formula, symmetry, functional, remark, formation energy per atom [eV/atom]
calcium disulfide, "Immm, no. 71", PBEsol+D3(BJ), doubtful: it includes the strain energy of another functional's geometry, -1.5
SrMnCoAs2, "F222, no. 22", GGA-PBEsol, -, -0.6
ordered Mg0.5Zn0.5Se, "Pmn21, no. 31", HSE06, -, -1.1
Ba8CuAu3, "C2/m, no. 12", GGA-PBEsol, -, -0.4
SrPb2O2I2, "C2/m, no. 12", LDA, doubtful: it includes the strain energy of another functional's geometry, -1.7
TiNbC2, "R3m, no. 160", HSE06, -, -0.6
K2MgSnS4, "I-42m, no. 121", r2SCAN+D3(BJ)-ATM, -, -1.3
Hf3Sn2S5Se5, "P3m1, no. 156", rVV10, -, -1.0
W2MoRu, Fm-3m, HSE06, -, 0.2
Ti2CuIn, "P4/mmm, no. 123", HSE06, -, -0.2
Hg6Se5S, "C2, no. 5", LDA, -, -0.2
InAlS3, "R32, no. 155", r²SCAN, -, -1.0
Pb3SnSe4, "Cmmm, no. 65", r²SCAN, -, -0.6
AlPdNiIn, "F-43m, no. 216", BLYP, -, -0.3
TaTiGe, "P-62m, no. 189", BLYP, doubtful: it includes the strain energy of another functional's geometry, -0.3
CaGa2SiP4, I-42m, GGA-PBEsol, -, -0.4
Cs2Cd2F4BrCl, "I4mm, no. 107", SevenNet-0 (machine-learned potential), -, -2.1
HfNi2Ge, "P63/mmc, no. 194", GGA-PBEsol, -, -0.7
LaHfRh2, "P4/mmm, no. 123", r2SCAN+SOC, doubtful: it includes the strain energy of another functional's geometry, -0.8
ordered Sn0.2Ge0.1Si0.7, "R3m, no. 160", GGA-PBEsol, -, 0.1
CuSiAsSe, "R3m, no. 160", r²SCAN, -, -0.2
ordered NaSi0.5Ge0.5H3, "Pm, no. 6", r²SCAN, -, -0.1
La2NiZn, Amm2, HSE06, -, -0.3
Au4AgSn3, "Pmm2, no. 25", PET-OMat-S (machine-learned potential), -, -0.1